Crystal & Space group & System & Functional & Result \\
\hline
Sr2Pt2Sb3As & No. 38 & - & BEEF-vdW & density of states within about 0.4 eV of the Fermi energy 0.373 states/eV per atom \\
MgCdZn2O4 & No. 82 & nitrogen substitutional on oxygen, substitution level 1/16 & SevenNet-l3i5 (machine-learned potential) & substitution energy 4.42 eV \\
fluorite-type NiSi2 & - & silver substitutional on silicon, substitution level 1/16 & GAM & density of states within about 0.4 eV of the Fermi energy 0.233 states/eV per atom \\
UAs2(100) surface & No. 129 & t_film = 3.9 Å & DFT (LDA) & ionization potential (IP) 5.52 eV \\